{"compound": "Ca2Ni3AgSb4", "space_group": "P-4m2", "method": "r2SCAN", "density of states at the Fermi energy including spin-orbit interaction [per eV per atom]": 0.38}
{"compound": "PdPt6Zn2", "space_group": "C2/m", "method": "r2SCAN", "density of states at the Fermi energy including spin-orbit interaction [per eV per atom]": 0.89}
{"compound": "CoIr", "space_group": "Pmmn", "method": "r2SCAN", "density of states at the Fermi energy including spin-orbit interaction [per eV per atom]": 1.01, "spin-orbit-corrected cohesive energy E_coh [eV per atom]": 5.46}
{"compound": "intermetallic CaIrCu", "space_group": "No. 74", "method": "r2SCAN", "density of states at the Fermi energy including spin-orbit interaction [per eV per atom]": 0.62, "spin-orbit-corrected cohesive energy E_coh [eV per atom]": 4.49}
{"compound": "intermetallic Ca₂RhPdSn₄", "space_group": "No. 38", "method": "r2SCAN", "density of states at the Fermi energy including spin-orbit interaction [per eV per atom]": 0.38}
{"compound": "hafnium gallium germanide HfGaGe", "space_group": "No. 63", "method": "r2SCAN", "density of states at the Fermi energy including spin-orbit interaction [per eV per atom]": 0.36}
{"compound": "intermetallic NbPd₅Pt₆", "space_group": "No. 71", "method": "r2SCAN", "density of states at the Fermi energy including spin-orbit interaction [per eV per atom]": 1.13}
{"compound": "intermetallic Mg₂Au₈Ga", "space_group": "No. 71", "method": "r2SCAN", "density of states at the Fermi energy including spin-orbit interaction [per eV per atom]": 0.26}
{"compound": "intermetallic Zr₃Pt₁₂Al", "space_group": "No. 123", "method": "r2SCAN", "density of states at the Fermi energy including spin-orbit interaction [per eV per atom]": 0.28, "spin-orbit-corrected cohesive energy E_coh [eV per atom]": 6.12}
{"compound": "Ta2WRh", "space_group": "P4/mmm", "method": "r2SCAN", "density of states at the Fermi energy including spin-orbit interaction [per eV per atom]": 0.65, "spin-orbit-corrected cohesive energy E_coh [eV per atom]": 7.25}
{"compound": "intermetallic Ag₂Au₄In", "space_group": "No. 139", "method": "r2SCAN", "density of states at the Fermi energy including spin-orbit interaction [per eV per atom]": 0.30}
{"compound": "intermetallic Ba₂In₆Sn₃", "space_group": "No. 189", "method": "r2SCAN", "density of states at the Fermi energy including spin-orbit interaction [per eV per atom]": 0.47}